DFT results

According to DFT (r2SCAN), a H interstitial defect (H$_{i}$) in zinc-blende gallium antimonide (F$\bar{4}$3m, cubic) (q = +1) (remark: rough, as an atom is too loosely held to be harmonic) has a bond-stretching force constant k between H and its nearest Sb neighbor of 8.1 eV/Å², a bond-stretching force constant k between H and its nearest Ga neighbor of 1.7 eV/Å², a H–Sb stretching force constant for the 2nd to 4th nearest Sb atoms of 0.4 eV/Å² and a H–Ga stretching force constant for the 2nd to 4th nearest Ga atoms of 0.2 eV/Å².